{"compound": "triclinic strontium diselenite (SrSe2O5)", "space_group": "#2", "method": "r²SCAN shifted to the HSE06 gap", "refractive index at 41° from [001] at a wavelength of 589 nm": 1.83, "n(589 nm) at 50° from the b axis": 1.85, "real part of the refractive index at 589 nm with the electric field 27° off the a axis": 1.92}
{"compound": "orthorhombic BaCaCdP2 (barium calcium cadmium phosphide)", "space_group": "#36", "method": "r²SCAN+rVV10 shifted to the HSE06 gap", "refractive index along the a axis at 589 nm": 3.48, "real part of the refractive index for E ∥ b at 589 nm": 3.72, "index of refraction along c at a wavelength of 589 nm": 3.32}
{"compound": "tetragonal strontium niobium oxynitride (SrNbO2N)", "space_group": "#99", "method": "r²SCAN shifted to the HSE06 gap", "RI at 589 nm (polarization ⊥ c)": 2.16, "index of refraction along c at a wavelength of 589 nm": 2.44}
{"compound": "Ba2NiH4", "space_group": "C2/c", "method": "r²SCAN shifted to the HSE06 gap", "index of refraction at 589 nm almost perpendicular to the ab-plane": 2.96, "real part of the refractive index for E ∥ b at 589 nm": 3.07, "real part of the refractive index at 589 nm with the electric field 5° off the a axis": 3.07}